Compound & System & Functional & Remark & Distance between the attacked and leaving Si atoms [Å] & r(Si_attacked–Cl_molecule) [Å] & Cl–H distance (Cl from the molecule, H the transferred atom) [Å] & Distance d(Si–H) between the leaving and transferred atoms [Å] \\
\hline
hydrogenated amorphous Si network (H12Si108) in which 10% of the atoms are H & reaction Si-Si + HCl → Si-Cl + H-Si of one molecule with one Si-Si bond, at one 2.33 Å bond picked for a low transition state, with the attacked Si bonded to 4 Si, and the leaving Si to 4 Si at angles of 89°, 111° and 134° to the bond, in the product & r2SCAN+rVV10 & a learned potential made the glass & 2.83 & 2.22 & 2.54 & 1.55 \\